Simulation summary

When Sc6NbTe2 in P-62m is calculated with r2SCAN, the net magnetic moment is 0.00 μB/atom. We ran r2SCAN on La₂CuRhO₆ in P2₁/m, no. 11 and found that its net magnetic moment is 0.00 μB/atom.